Relaxed structures from a DFT study of the etch step (*O)SiF3 + CF3(g) → *OCF3 + SiF3(g) (CF3• breaking the last Si-O back bond, from the O side; once the site has reacted with 1 HF) on amorphous SiO2 with 4.1 F per nm²

They can include metastable forms and reference structures, such as a clean host or a free molecule. Learned potentials proposed many of the starting structures, and made any amorphous part.

A slab (CF10H7O54Si29, net moment 1 μB), relaxed in r2SCAN+rVV10 with the first 34 atoms held:
101
Lattice="12.0481 0 0 -0.1842 12.0409 0 0 0 25" pbc="T T F"
H 6.495 8.504 6
H 1.397 2.37 6.221
H 5.891 4.253 6.189
H 11.44 11.547 6.235
O 0.269 11.591 6.618
O 0.771 2.226 6.933
O 8.161 3.645 7.092
H 10.633 4.226 7.212
Si 6.606 3.958 7.436
Si 6.571 8.685 7.449
Si 0.771 0.764 7.654
O 7.192 10.182 7.744
H 2.94 4.14 7.884
Si 9.444 3.98 8.027
O 5.941 2.668 8.148
O 7.549 7.546 8.092
O 5.076 8.57 8.086
O 2.237 0.405 8.21
O 6.488 5.182 8.481
O 9.145 0.083 8.704
O 11.695 0.874 8.784
O 9.067 5.368 8.81
O 3.884 10.753 8.875
O 9.703 2.679 8.951
Si 7.654 6.183 8.968
Si 7.948 10.878 9.001
Si 3.326 0.06 9.347
Si 10.2 1.178 9.301
Si 4.285 9.267 9.312
O 8.806 9.659 9.647
O 2.968 8.441 9.835
O 6.863 11.426 10.101
O 5.329 9.28 10.562
O 2.308 11.819 10.685
Si 3.019 4.296 9.328
O 3.004 5.89 9.472
O 4.468 1.166 9.661
Si 5.359 2.516 9.657
O 4.391 3.754 9.989
O 1.82 3.569 10.141
O 7.281 6.465 10.506
Si 2.834 7.026 10.577
O 6.542 2.621 10.774
O 10.356 1.094 10.903
Si 9.169 9.462 11.228
O 1.38 6.79 11.269
O 11.752 3.284 11.538
O 10.647 10.001 11.535
O 4.107 7.041 11.594
O 9.067 3.191 11.705
Si 1.32 3.308 11.661
O 8.999 7.94 11.712
Si 7.102 11.501 11.71
Si 10.472 2.378 11.894
Si 7.639 2.458 11.947
Si 4.977 8.39 11.922
Si 7.668 7.05 11.962
Si 1.99 0.275 12.135
O 7.956 0.88 12.071
O 8.13 10.341 12.098
O 1.951 1.909 12.218
O 0.31 11.788 12.361
O 6.399 7.917 12.523
O 1.731 4.579 12.614
Si 1.176 6.113 12.736
O 5.842 11.391 12.728
Si 11.382 10.605 12.838
O 4.032 9.267 12.895
O 8.082 5.909 13.019
O 2.736 11.602 13.252
O 10.704 1.875 13.402
O 7.167 2.906 13.443
H 7.426 5.322 13.405
O 11.73 6.065 13.401
O 0.171 9.359 13.443
O 1.931 7.202 13.693
O 10.326 11.298 13.877
Si 3.367 10.284 13.965
Si 1.142 8.466 14.387
Si 5.877 11.465 14.367
Si 10.25 0.752 14.462
F 8.618 8.391 14.588
Si 7.375 1.998 14.788
O 6.159 0.946 14.877
O 8.731 1.125 14.864
O 2.29 9.487 14.883
F 7.112 10.651 14.895
O 4.536 10.809 14.943
Si 11.505 6.317 15.005
O 9.949 6.307 15.384
O 0.153 7.727 15.45
F 11.136 0.893 15.749
F 7.374 6.44 15.706
Si 8.703 7.266 15.675
F 0.148 5.136 15.776
F 7.301 2.994 15.995
F 10.036 3.399 16.826
F 8.862 7.955 17.07
C 9.43 4.229 17.658
F 10.292 5.076 18.195
F 8.763 3.575 18.585

A slab (CF10H7O54Si29, net moment 1 μB), relaxed in r2SCAN+rVV10 with the first 34 atoms held:
101
Lattice="12.0481 0 0 -0.1842 12.0409 0 0 0 25" pbc="T T F"
H 6.495 8.504 6
H 1.397 2.37 6.221
H 5.891 4.253 6.189
H 11.44 11.547 6.236
O 0.269 11.591 6.618
O 0.771 2.226 6.933
O 8.161 3.645 7.092
H 10.633 4.226 7.212
Si 6.606 3.958 7.436
Si 6.571 8.685 7.449
Si 0.771 0.764 7.654
O 7.192 10.182 7.744
H 2.94 4.14 7.884
Si 9.444 3.98 8.027
O 5.941 2.668 8.148
O 7.549 7.546 8.092
O 5.076 8.57 8.086
O 2.237 0.405 8.21
O 6.488 5.182 8.481
O 9.145 0.083 8.704
O 11.695 0.874 8.784
O 9.067 5.368 8.81
O 3.884 10.753 8.875
O 9.703 2.679 8.951
Si 7.654 6.183 8.968
Si 7.948 10.878 9.001
Si 3.326 0.06 9.347
Si 10.2 1.178 9.301
Si 4.285 9.267 9.312
O 8.806 9.659 9.647
O 2.968 8.441 9.835
O 6.863 11.426 10.101
O 5.329 9.28 10.562
O 2.308 11.819 10.685
Si 3.019 4.297 9.328
O 3.003 5.89 9.472
O 4.468 1.167 9.661
Si 5.359 2.516 9.658
O 4.391 3.754 9.989
O 1.82 3.57 10.141
O 7.281 6.464 10.506
Si 2.835 7.026 10.577
O 6.542 2.62 10.775
O 10.356 1.094 10.903
Si 9.17 9.462 11.227
O 1.38 6.791 11.27
O 11.751 3.284 11.537
O 10.648 10.001 11.535
O 4.107 7.041 11.594
O 9.066 3.191 11.705
Si 1.319 3.308 11.661
O 9 7.94 11.709
Si 7.102 11.501 11.71
Si 10.472 2.378 11.894
Si 7.638 2.458 11.949
Si 4.978 8.39 11.922
Si 7.669 7.05 11.961
Si 1.99 0.276 12.135
O 7.956 0.88 12.071
O 8.131 10.341 12.098
O 1.95 1.91 12.218
O 0.31 11.789 12.362
O 6.4 7.917 12.523
O 1.728 4.579 12.616
Si 1.174 6.113 12.736
O 5.843 11.389 12.728
Si 11.382 10.605 12.838
O 4.033 9.267 12.895
O 8.086 5.909 13.018
O 2.737 11.602 13.252
O 10.705 1.875 13.402
O 7.166 2.905 13.444
H 7.428 5.331 13.415
O 11.728 6.067 13.402
O 0.171 9.36 13.443
O 1.929 7.202 13.694
O 10.327 11.298 13.876
Si 3.369 10.285 13.965
Si 1.143 8.468 14.386
Si 5.879 11.464 14.368
Si 10.25 0.752 14.462
F 8.653 8.402 14.582
Si 7.375 1.999 14.791
O 6.161 0.944 14.878
O 8.733 1.126 14.866
O 2.291 9.488 14.883
F 7.113 10.647 14.895
O 4.537 10.808 14.943
Si 11.504 6.321 15.005
O 9.951 6.308 15.397
O 0.153 7.73 15.451
F 11.137 0.893 15.749
F 7.369 6.477 15.691
Si 8.71 7.28 15.676
F 0.151 5.141 15.777
F 7.299 2.992 15.997
F 10.037 3.382 16.877
F 8.87 7.977 17.067
C 9.998 4.319 17.807
F 8.812 4.905 17.845
F 10.329 3.837 18.986

A slab (CF7H7O54Si28), relaxed in r2SCAN+rVV10 with the first 34 atoms held:
97
Lattice="12.0481 0 0 -0.1842 12.0409 0 0 0 25" pbc="T T F"
H 6.495 8.504 6
H 1.397 2.37 6.221
H 5.891 4.253 6.189
H 11.44 11.547 6.235
O 0.269 11.591 6.618
O 0.771 2.226 6.933
O 8.161 3.645 7.092
H 10.633 4.226 7.212
Si 6.606 3.958 7.436
Si 6.571 8.685 7.449
Si 0.771 0.764 7.654
O 7.192 10.182 7.744
H 2.94 4.14 7.884
Si 9.444 3.98 8.027
O 5.941 2.668 8.148
O 7.549 7.546 8.092
O 5.076 8.57 8.086
O 2.237 0.405 8.21
O 6.488 5.182 8.481
O 9.145 0.083 8.704
O 11.695 0.874 8.784
O 9.067 5.368 8.81
O 3.884 10.753 8.875
O 9.703 2.679 8.951
Si 7.654 6.183 8.968
Si 7.948 10.878 9.001
Si 3.326 0.06 9.347
Si 10.2 1.178 9.301
Si 4.285 9.267 9.312
O 8.806 9.659 9.647
O 2.968 8.441 9.835
O 6.863 11.426 10.101
O 5.329 9.28 10.562
O 2.308 11.819 10.685
Si 3.015 4.298 9.332
O 2.997 5.891 9.48
O 4.469 1.166 9.661
Si 5.36 2.516 9.661
O 4.387 3.751 9.988
O 1.813 3.581 10.152
O 7.274 6.472 10.495
Si 2.836 7.029 10.585
O 6.541 2.618 10.785
O 10.351 1.108 10.903
Si 9.169 9.452 11.225
O 1.383 6.798 11.286
O 11.732 3.298 11.541
O 10.651 9.984 11.532
O 4.111 7.043 11.597
Si 1.303 3.313 11.668
O 8.992 7.929 11.701
Si 7.113 11.498 11.71
O 9.053 3.212 11.768
Si 10.465 2.377 11.907
Si 4.987 8.389 11.925
O 7.989 0.873 12.038
Si 7.619 2.441 11.975
Si 7.655 7.036 11.959
Si 1.991 0.276 12.135
O 8.136 10.334 12.099
O 1.933 1.911 12.218
O 0.314 11.779 12.347
O 6.409 7.923 12.529
O 1.692 4.581 12.636
O 5.865 11.408 12.745
H 8.599 5.196 12.79
Si 1.162 6.122 12.75
Si 11.398 10.588 12.828
O 4.036 9.274 12.886
O 7.929 5.851 13.006
O 2.741 11.609 13.255
O 10.719 1.863 13.406
O 11.699 6.11 13.401
O 0.204 9.346 13.416
O 7.143 2.821 13.475
O 1.931 7.186 13.718
O 10.357 11.28 13.878
Si 3.378 10.289 13.962
Si 1.161 8.472 14.389
Si 5.907 11.426 14.389
Si 10.278 0.73 14.464
F 9.277 8.598 14.523
Si 7.398 1.952 14.829
O 8.759 1.078 14.865
O 2.303 9.492 14.885
F 7.127 10.564 14.874
O 4.548 10.79 14.945
O 6.202 0.882 14.963
Si 11.406 6.426 14.983
O 9.809 6.568 15.262
F 7.803 7.384 15.545
C 9.091 7.681 15.497
O 0.157 7.758 15.459
F 11.171 0.887 15.745
F 11.863 5.176 15.81
F 7.374 2.944 16.035
F 9.436 8.257 16.654

A slab (CF7H7O54Si28), relaxed in r2SCAN+rVV10 with the first 34 atoms held:
97
Lattice="12.0481 0 0 -0.1842 12.0409 0 0 0 25" pbc="T T F"
H 6.495 8.504 6
H 1.397 2.37 6.221
H 5.891 4.253 6.189
H 11.44 11.547 6.235
O 0.269 11.591 6.618
O 0.771 2.226 6.933
O 8.161 3.645 7.092
H 10.633 4.226 7.212
Si 6.606 3.958 7.436
Si 6.571 8.685 7.449
Si 0.771 0.764 7.654
O 7.192 10.182 7.744
H 2.94 4.14 7.884
Si 9.444 3.98 8.027
O 5.941 2.668 8.148
O 7.549 7.546 8.092
O 5.076 8.57 8.086
O 2.237 0.405 8.21
O 6.488 5.182 8.481
O 9.145 0.083 8.704
O 11.695 0.874 8.784
O 9.067 5.368 8.81
O 3.884 10.753 8.875
O 9.703 2.679 8.951
Si 7.654 6.183 8.968
Si 7.948 10.878 9.001
Si 3.326 0.06 9.347
Si 10.2 1.178 9.301
Si 4.285 9.267 9.312
O 8.806 9.659 9.647
O 2.968 8.441 9.835
O 6.863 11.426 10.101
O 5.329 9.28 10.562
O 2.308 11.819 10.685
Si 3.017 4.299 9.331
O 3.006 5.892 9.473
O 4.469 1.165 9.661
Si 5.36 2.515 9.66
O 4.387 3.75 9.988
O 1.813 3.586 10.152
O 7.276 6.497 10.488
Si 2.839 7.027 10.58
O 6.542 2.619 10.783
O 10.353 1.111 10.904
Si 9.159 9.448 11.231
O 1.386 6.789 11.277
O 11.732 3.304 11.541
O 10.644 9.976 11.533
O 4.108 7.044 11.597
Si 1.303 3.316 11.667
O 8.979 7.934 11.748
Si 7.109 11.504 11.709
O 9.053 3.215 11.765
Si 10.466 2.382 11.905
Si 4.979 8.392 11.925
O 7.991 0.877 12.036
Si 7.62 2.445 11.973
Si 7.638 7.032 11.968
Si 1.988 0.277 12.133
O 8.128 10.337 12.1
O 1.927 1.911 12.216
O 0.313 11.771 12.342
O 6.396 7.924 12.537
O 1.699 4.58 12.637
Si 1.171 6.122 12.745
O 5.857 11.422 12.74
H 8.563 5.179 12.79
Si 11.392 10.586 12.825
O 4.027 9.281 12.881
O 7.862 5.809 12.981
O 2.737 11.616 13.257
O 10.719 1.868 13.405
O 11.706 6.106 13.378
O 0.19 9.342 13.425
O 7.143 2.826 13.473
O 1.936 7.195 13.705
O 10.349 11.287 13.865
Si 3.375 10.295 13.96
Si 1.164 8.472 14.388
Si 5.9 11.439 14.384
Si 10.274 0.733 14.46
Si 7.395 1.958 14.828
O 8.755 1.084 14.864
Si 11.304 6.516 14.908
O 9.73 6.923 14.877
O 2.301 9.497 14.884
F 7.124 10.58 14.862
O 4.545 10.796 14.942
O 6.195 0.893 14.961
F 9.444 9.056 15.395
O 0.17 7.743 15.457
F 7.772 7.686 15.459
F 11.169 0.883 15.74
C 9.077 7.794 15.665
F 11.483 5.265 15.833
F 7.373 2.953 16.032
F 9.326 7.57 16.964

A slab (CF7H7O54Si28), relaxed in r2SCAN+rVV10 with the first 34 atoms held:
97
Lattice="12.0481 0 0 -0.1842 12.0409 0 0 0 25" pbc="T T F"
H 6.495 8.504 6
H 1.397 2.37 6.221
H 5.891 4.253 6.189
H 11.44 11.547 6.235
O 0.269 11.591 6.618
O 0.771 2.226 6.933
O 8.161 3.645 7.092
H 10.633 4.226 7.212
Si 6.606 3.958 7.436
Si 6.571 8.685 7.449
Si 0.771 0.764 7.654
O 7.192 10.182 7.744
H 2.94 4.14 7.884
Si 9.444 3.98 8.027
O 5.941 2.668 8.148
O 7.549 7.546 8.092
O 5.076 8.57 8.086
O 2.237 0.405 8.21
O 6.488 5.182 8.481
O 9.145 0.083 8.704
O 11.695 0.874 8.784
O 9.067 5.368 8.81
O 3.884 10.753 8.875
O 9.703 2.679 8.951
Si 7.654 6.183 8.968
Si 7.948 10.878 9.001
Si 3.326 0.06 9.347
Si 10.2 1.178 9.301
Si 4.285 9.267 9.312
O 8.806 9.659 9.647
O 2.968 8.441 9.835
O 6.863 11.426 10.101
O 5.329 9.28 10.562
O 2.308 11.819 10.685
Si 3.017 4.296 9.33
O 2.997 5.89 9.477
O 4.469 1.167 9.663
Si 5.364 2.517 9.664
O 4.388 3.752 9.987
O 1.816 3.577 10.151
O 7.268 6.498 10.492
Si 2.843 7.027 10.581
O 6.54 2.629 10.79
O 10.361 1.09 10.901
Si 9.169 9.462 11.228
O 1.393 6.796 11.291
O 11.744 3.279 11.55
O 10.657 9.987 11.517
O 4.116 7.042 11.595
O 9.068 3.188 11.741
Si 1.312 3.305 11.667
Si 7.11 11.509 11.708
O 8.991 7.951 11.752
Si 10.468 2.364 11.903
Si 4.983 8.394 11.923
O 7.972 0.883 12.045
Si 7.63 2.463 11.975
Si 7.652 7.044 11.958
Si 1.998 0.277 12.135
O 8.146 10.355 12.099
O 1.95 1.909 12.222
O 0.32 11.781 12.352
O 6.407 7.945 12.526
O 1.71 4.572 12.635
Si 1.181 6.11 12.749
O 5.858 11.395 12.74
Si 11.406 10.585 12.813
O 7.924 5.787 12.913
O 4.019 9.268 12.883
O 2.743 11.609 13.259
O 10.722 1.839 13.402
O 11.715 6.083 13.389
O 0.21 9.333 13.389
O 7.157 2.827 13.483
H 8.568 5.88 13.621
O 1.934 7.175 13.73
O 10.362 11.251 13.878
Si 3.375 10.287 13.962
Si 1.16 8.47 14.378
Si 5.905 11.421 14.382
Si 10.279 0.707 14.457
Si 7.406 1.94 14.822
O 8.76 1.053 14.863
Si 11.352 6.465 14.929
O 9.729 6.726 14.921
O 2.294 9.492 14.885
F 7.126 10.559 14.866
O 4.55 10.78 14.944
O 6.202 0.876 14.954
O 0.129 7.765 15.436
F 11.171 0.861 15.741
F 8.191 8.078 15.711
F 11.641 5.252 15.879
F 7.39 2.922 16.04
C 8.943 7.021 15.989
F 8.145 5.993 16.266
F 9.68 7.29 17.075

A slab (CF7H7O54Si28), relaxed in r2SCAN+rVV10 with the first 34 atoms held:
97
Lattice="12.0481 0 0 -0.1842 12.0409 0 0 0 25" pbc="T T F"
H 6.495 8.504 6
H 1.397 2.37 6.221
H 5.891 4.253 6.189
H 11.44 11.547 6.236
O 0.269 11.59 6.618
O 0.771 2.226 6.933
O 8.161 3.645 7.092
H 10.634 4.226 7.212
Si 6.606 3.958 7.436
Si 6.571 8.685 7.449
Si 0.771 0.764 7.654
O 7.192 10.182 7.744
H 2.94 4.14 7.884
Si 9.444 3.98 8.027
O 5.941 2.668 8.148
O 7.549 7.546 8.092
O 5.076 8.57 8.086
O 2.237 0.405 8.21
O 6.488 5.182 8.481
O 9.145 0.083 8.704
O 11.695 0.874 8.784
O 9.067 5.368 8.81
O 3.884 10.753 8.875
O 9.703 2.679 8.951
Si 7.654 6.183 8.968
Si 7.948 10.878 9
Si 3.326 0.06 9.346
Si 10.2 1.178 9.301
Si 4.285 9.267 9.312
O 8.806 9.659 9.647
O 2.968 8.441 9.835
O 6.863 11.426 10.101
O 5.329 9.28 10.562
O 2.308 11.819 10.685
Si 3.017 4.3 9.331
O 3.006 5.894 9.473
O 4.468 1.167 9.662
Si 5.361 2.517 9.662
O 4.387 3.752 9.987
O 1.815 3.592 10.158
O 7.27 6.5 10.488
Si 2.84 7.027 10.58
O 6.534 2.627 10.791
O 10.354 1.085 10.901
Si 9.156 9.447 11.232
O 1.388 6.795 11.278
O 11.732 3.281 11.532
O 10.646 9.961 11.534
O 4.109 7.045 11.6
O 9.063 3.187 11.726
Si 1.296 3.314 11.668
Si 7.106 11.51 11.708
O 8.962 7.937 11.754
Si 10.461 2.365 11.896
Si 4.971 8.4 11.925
Si 7.628 2.467 11.972
Si 7.624 7.035 11.964
Si 1.985 0.278 12.131
O 7.963 0.886 12.057
O 8.137 10.351 12.099
O 1.931 1.912 12.219
O 0.31 11.771 12.341
O 6.389 7.942 12.546
O 1.67 4.582 12.646
Si 1.159 6.129 12.744
O 5.849 11.4 12.732
Si 11.397 10.578 12.82
O 7.879 5.745 12.883
O 4.012 9.282 12.88
O 2.729 11.617 13.262
O 10.717 1.845 13.396
O 11.687 6.15 13.36
O 0.208 9.339 13.414
O 7.163 2.851 13.48
O 1.94 7.184 13.713
H 7.615 5.704 13.804
O 10.354 11.259 13.878
Si 3.371 10.298 13.963
Si 1.172 8.469 14.386
Si 5.898 11.441 14.372
Si 10.275 0.716 14.455
Si 7.406 1.955 14.816
O 9.701 7.14 14.777
O 6.193 0.9 14.935
O 8.758 1.069 14.866
Si 11.239 6.583 14.863
O 2.305 9.493 14.892
F 7.126 10.594 14.863
O 4.547 10.797 14.94
O 0.159 7.749 15.447
F 7.864 8.061 15.503
F 11.171 0.87 15.736
C 8.778 7.131 15.746
F 11.259 5.342 15.819
F 8.138 5.937 15.791
F 7.377 2.941 16.032
F 9.302 7.344 16.958

A slab (CF7H7O54Si28), relaxed in r2SCAN+rVV10 with the first 34 atoms held:
97
Lattice="12.0481 0 0 -0.1842 12.0409 0 0 0 25" pbc="T T F"
H 6.495 8.504 6
H 1.397 2.37 6.221
H 5.891 4.253 6.189
H 11.44 11.547 6.235
O 0.269 11.591 6.618
O 0.771 2.226 6.933
O 8.161 3.645 7.092
H 10.633 4.226 7.212
Si 6.606 3.958 7.436
Si 6.571 8.685 7.449
Si 0.771 0.764 7.654
O 7.192 10.182 7.744
H 2.94 4.14 7.884
Si 9.444 3.98 8.027
O 5.941 2.668 8.148
O 7.549 7.546 8.092
O 5.076 8.57 8.086
O 2.237 0.405 8.21
O 6.488 5.182 8.481
O 9.145 0.083 8.704
O 11.695 0.874 8.784
O 9.067 5.368 8.81
O 3.884 10.753 8.875
O 9.703 2.679 8.951
Si 7.654 6.183 8.968
Si 7.948 10.878 9.001
Si 3.326 0.06 9.347
Si 10.2 1.178 9.301
Si 4.285 9.267 9.312
O 8.806 9.659 9.647
O 2.968 8.441 9.835
O 6.863 11.426 10.101
O 5.329 9.28 10.562
O 2.308 11.819 10.685
Si 3.012 4.293 9.329
O 2.986 5.888 9.474
O 4.468 1.168 9.661
Si 5.36 2.518 9.662
O 4.386 3.754 9.987
O 1.812 3.566 10.142
O 7.282 6.495 10.497
Si 2.832 7.026 10.577
O 6.533 2.627 10.792
O 10.35 1.093 10.903
Si 9.17 9.461 11.227
O 1.38 6.8 11.282
O 11.741 3.281 11.545
O 10.652 9.994 11.525
O 4.11 7.035 11.588
O 9.055 3.184 11.733
Si 1.309 3.304 11.662
O 8.99 7.948 11.743
Si 7.101 11.499 11.708
Si 10.461 2.371 11.902
Si 4.97 8.391 11.919
Si 7.622 2.46 11.977
Si 7.652 7.052 11.966
Si 1.995 0.276 12.136
O 7.944 0.878 12.074
O 8.142 10.35 12.098
O 1.947 1.909 12.22
O 0.317 11.781 12.358
O 6.389 7.927 12.535
O 1.72 4.577 12.616
Si 1.175 6.111 12.742
O 5.84 11.358 12.719
Si 11.392 10.595 12.827
O 4.001 9.259 12.875
O 8.019 5.86 12.973
O 2.743 11.609 13.258
O 10.712 1.849 13.401
O 11.727 6.069 13.416
O 0.185 9.343 13.415
O 7.146 2.862 13.482
H 7.375 5.532 13.603
O 1.93 7.188 13.713
O 10.345 11.274 13.881
Si 3.364 10.279 13.959
Si 1.144 8.469 14.382
Si 5.894 11.404 14.36
Si 10.263 0.73 14.463
Si 7.376 1.943 14.813
O 6.177 0.871 14.894
O 8.743 1.083 14.869
O 2.284 9.491 14.884
F 7.13 10.567 14.853
O 4.549 10.757 14.937
F 9.458 4.247 14.998
Si 11.53 6.332 15.017
O 9.953 6.369 15.44
O 0.141 7.749 15.451
F 11.149 0.883 15.75
F 0.166 5.151 15.798
C 9.233 5.302 15.816
F 7.934 5.599 15.767
F 7.277 2.884 16.06
F 9.52 4.911 17.056

A slab (CF10H7O54Si29, net moment 1 μB), relaxed in r2SCAN+rVV10 with the first 34 atoms held:
101
Lattice="12.0481 0 0 -0.1842 12.0409 0 0 0 25" pbc="T T F"
H 6.495 8.504 6
H 1.397 2.37 6.221
H 5.891 4.253 6.189
H 11.44 11.547 6.235
O 0.269 11.591 6.618
O 0.771 2.226 6.933
O 8.161 3.645 7.092
H 10.633 4.226 7.212
Si 6.606 3.958 7.436
Si 6.571 8.685 7.449
Si 0.771 0.764 7.654
O 7.192 10.182 7.744
H 2.94 4.14 7.884
Si 9.444 3.98 8.027
O 5.941 2.668 8.148
O 7.549 7.546 8.092
O 5.076 8.57 8.086
O 2.237 0.405 8.21
O 6.488 5.182 8.481
O 9.145 0.083 8.704
O 11.695 0.874 8.784
O 9.067 5.368 8.81
O 3.884 10.753 8.875
O 9.703 2.679 8.951
Si 7.654 6.183 8.968
Si 7.948 10.878 9.001
Si 3.326 0.06 9.347
Si 10.2 1.178 9.301
Si 4.285 9.267 9.312
O 8.806 9.659 9.647
O 2.968 8.441 9.835
O 6.863 11.426 10.101
O 5.329 9.28 10.562
O 2.308 11.819 10.685
Si 3.015 4.297 9.329
O 2.996 5.891 9.475
O 4.468 1.167 9.662
Si 5.358 2.518 9.658
O 4.388 3.755 9.988
O 1.816 3.572 10.144
O 7.284 6.467 10.506
Si 2.832 7.027 10.58
O 6.54 2.626 10.777
O 10.356 1.093 10.903
Si 9.173 9.462 11.226
O 1.381 6.793 11.281
O 11.752 3.281 11.55
O 10.654 10 11.524
O 4.108 7.041 11.594
O 9.068 3.19 11.707
Si 1.32 3.311 11.666
O 9.001 7.943 11.716
Si 7.104 11.5 11.709
Si 10.471 2.374 11.899
Si 7.638 2.46 11.949
Si 4.978 8.39 11.921
Si 7.67 7.051 11.964
Si 1.993 0.279 12.134
O 7.952 0.882 12.068
O 8.138 10.346 12.098
O 1.956 1.913 12.219
O 0.312 11.794 12.361
O 6.399 7.917 12.522
O 1.733 4.58 12.621
Si 1.182 6.115 12.749
O 5.846 11.382 12.727
Si 11.39 10.602 12.827
O 4.03 9.268 12.891
O 8.084 5.907 13.018
O 2.743 11.609 13.251
O 10.698 1.861 13.405
O 7.171 2.905 13.448
H 7.429 5.324 13.411
O 11.74 6.067 13.425
O 0.19 9.359 13.42
O 1.941 7.204 13.704
O 10.33 11.282 13.869
Si 3.372 10.29 13.961
Si 1.153 8.478 14.383
Si 5.881 11.461 14.366
Si 10.242 0.732 14.457
F 8.541 8.375 14.605
Si 7.373 1.988 14.787
O 6.149 0.944 14.869
O 8.719 1.095 14.854
O 2.295 9.5 14.883
F 7.116 10.653 14.9
O 4.541 10.804 14.942
Si 11.51 6.35 15.023
O 9.956 6.353 15.396
O 0.159 7.762 15.454
F 7.379 6.375 15.72
Si 8.673 7.255 15.692
F 11.124 0.864 15.75
F 0.157 5.191 15.827
F 7.295 2.969 16.005
F 10.009 3.49 15.995
F 8.805 7.951 17.086
C 9.962 3.544 17.32
F 9.233 4.568 17.723
F 9.523 2.413 17.826

A slab (CF10H7O54Si29, net moment 1 μB), relaxed in r2SCAN+rVV10 with the first 34 atoms held:
101
Lattice="12.0481 0 0 -0.1842 12.0409 0 0 0 25" pbc="T T F"
H 6.495 8.504 6
H 1.397 2.37 6.221
H 5.891 4.253 6.189
H 11.44 11.547 6.235
O 0.269 11.591 6.618
O 0.771 2.226 6.933
O 8.161 3.645 7.092
H 10.633 4.226 7.212
Si 6.606 3.958 7.436
Si 6.571 8.685 7.449
Si 0.771 0.764 7.654
O 7.192 10.182 7.744
H 2.94 4.14 7.884
Si 9.444 3.98 8.027
O 5.941 2.668 8.148
O 7.549 7.546 8.092
O 5.076 8.57 8.086
O 2.237 0.405 8.21
O 6.488 5.182 8.481
O 9.145 0.083 8.704
O 11.695 0.874 8.784
O 9.067 5.368 8.81
O 3.884 10.753 8.875
O 9.703 2.679 8.951
Si 7.654 6.183 8.968
Si 7.948 10.878 9.001
Si 3.326 0.06 9.347
Si 10.2 1.178 9.301
Si 4.285 9.267 9.312
O 8.806 9.659 9.647
O 2.968 8.441 9.835
O 6.863 11.426 10.101
O 5.329 9.28 10.562
O 2.308 11.819 10.685
Si 3.019 4.297 9.329
O 3.003 5.89 9.473
O 4.468 1.167 9.661
Si 5.359 2.516 9.657
O 4.391 3.754 9.988
O 1.82 3.569 10.142
O 7.277 6.462 10.506
Si 2.834 7.026 10.578
O 6.542 2.62 10.774
O 10.356 1.093 10.903
Si 9.17 9.461 11.228
O 1.379 6.79 11.27
O 11.749 3.286 11.533
O 10.647 9.999 11.542
O 4.107 7.042 11.595
O 9.065 3.191 11.707
Si 1.316 3.308 11.661
O 9 7.937 11.699
Si 7.103 11.501 11.71
Si 10.471 2.379 11.892
Si 7.637 2.457 11.948
Si 4.979 8.391 11.922
Si 7.669 7.051 11.958
Si 1.99 0.274 12.135
O 7.959 0.88 12.068
O 8.13 10.339 12.098
O 1.945 1.908 12.218
O 0.312 11.781 12.363
O 6.401 7.919 12.523
O 1.723 4.579 12.617
Si 1.171 6.114 12.736
O 5.846 11.393 12.732
Si 11.384 10.6 12.845
O 4.035 9.268 12.895
O 8.084 5.912 13.019
O 2.738 11.602 13.253
O 10.708 1.876 13.399
O 7.161 2.897 13.444
O 11.723 6.074 13.401
H 7.416 5.383 13.462
O 0.169 9.353 13.452
O 1.932 7.198 13.693
O 10.337 11.299 13.888
Si 3.369 10.285 13.966
Si 1.146 8.461 14.391
Si 5.88 11.462 14.373
Si 10.256 0.755 14.462
F 8.798 8.497 14.528
Si 7.379 1.994 14.789
O 6.166 0.94 14.891
O 8.736 1.122 14.862
O 2.293 9.485 14.884
F 7.111 10.638 14.898
O 4.536 10.809 14.945
Si 11.495 6.32 15.006
O 9.94 6.342 15.4
O 0.165 7.717 15.46
Si 8.763 7.4 15.648
F 7.37 6.69 15.65
F 11.135 0.918 15.753
F 0.11 5.115 15.766
F 7.324 2.996 15.991
F 8.946 8.113 17.027
C 9.589 4.14 17.691
F 8.588 5.002 17.784
F 9.267 2.975 18.217
F 10.683 4.629 18.243
